First-principles data

When P on the Ni site at the (110) twin boundary in MnP-type NiSi (A = 0.68 nm² per solute) is calculated with RPBE (remark: not checked against measurements), the ΔE<sub>seg</sub> for the lowest-energy segregation site, bulk NiSi substitutional reference (negative = attractive) is -0.50 eV.